Simulation summary

compound; symmetry; system; functional; remark; result; experiment
Mo4Al2CO; P-3m1; -; MACE-MPA-0 (machine-learned potential); -; volume 14.2 Å³/atom; -
tetragonal ordered Rb0.5K0.5Cl; P4/mmm, no. 123; -; GW (G₀W₀@PBE); -; calculated band gap 7.37 eV; -
BaPbSn2O6; P4/mmm; at 15 GPa; TPSS; doubtful; hole mass (harmonic mean over directions) 1.305 m_e; -
MgHgCu3S5; R3m; -; DFT (PBEsol); -; "density 4.952 g/cm³; mean distance to the nearest neighbour 2.276 Å; lattice constant a 3.759 Å; lattice constant c 47.33 Å; mean distance from the Cu site to its 4 nearest neighbours 2.255 Å"; -
monoclinic TaNb2SbO10; Pm, no. 6; -; DFT (PBEsol); -; volume 13.8 Å³/atom; -
monoclinic SiGeN2O; P21, no. 4; -; HSE06@PBE; -; calculated smallest direct gap 5.482 eV; -
GaAs; P63/mmc; -; GFN1-xTB (tight binding); -; bulk modulus 65 GPa; GaAs (cubic, F-43m): bulk modulus = 75 GPa
tetragonal LaCuOSe; P4/nmm, no. 129; (001) biaxial strain, ε_∥ = -2.4%, ε_⊥ = 0; DFT (PBEsol); -; "energy relative to the unstrained cell 15.70 meV/atom; mean in-plane stress, positive in tension -6.188 GPa"; -
orthorhombic ordered TiSi0.5Ge0.5O4; Immm, no. 71; (001) biaxial strain, ε_∥ = +1.5%, ε_⊥ = 0; TPSS; -; calculated band gap 1.24 eV; -
normal spinel Mg2TiO4; -; -; DFT (PBE); -; volume 10.8 Å³/atom; -
GeSb2Se4; -; sheet, +1.5% biaxial strain in its plane; rev-vdW-DF2; -; "mean distance to the nearest neighbour 2.797 Å; height between the outermost atoms 10.37 Å; shortest distance from Sb to its first shell of neighbours 2.808 Å; longest distance from Sb to its first shell of neighbours 3.010 Å"; -
TaNbC2; P-6m2; -0.8% biaxial strain in the (0001) plane; DFT (PBE); -; "density of states within about 0.2 eV of the Fermi level 0.427 states/eV per atom; mean Fermi velocity 6.163 10⁵ m/s; energy relative to the unstrained cell 3.017 meV/atom; mean in-plane stress, positive in tension -4.642 GPa"; -
monoclinic ordered InP0.6As0.4; Cm, no. 8; -2.4% axial strain in the [010] direction; DFT (r2SCAN); -; "energy relative to the unstrained cell 4.379 meV/atom; uniaxial stress, positive in tension -2.191 GPa"; -
orthorhombic ordered IrGe0.25Si0.75; Pmc21, no. 26; -; DFT (PBE); doubtful; density of states within about 0.4 eV of the Fermi level 0.399 states/eV per atom; -
monoclinic Co2Pt2PdNi; C2/m, no. 12; under 6 GPa; DFT (PBE); -; net magnetic moment 0.92 μB/atom; -
cubic BaPbFeBiO6; F-43m, no. 216; ferromagnetic configuration; DFT (r2SCAN); -; net magnetic moment 0.30 μB/atom; -